DFT results

BaNiAs (P2₁3) by DFT-r2SCAN => interband part of Im ε(ω) at a photon energy of 3 eV 7.5, interband part of Im ε(ω) at a photon energy of 5 eV 6.6
Rb₃Ca₂PbBr₉ (P-3m1) by r2SCAN+rVV10 => formation energy per atom -1.90 eV/atom
K₃LuSb₂O₆ (P-3m1) by r2SCAN shifted to the HSE06 gap => n⊥c (λ = 589 nm) 1.96, refractive index along the c axis at 589 nm 1.86
AcSCl (P2₁/c) by r2SCAN+rVV10 => occupied Cl 3p band center relative to the valence band maximum -2.89 eV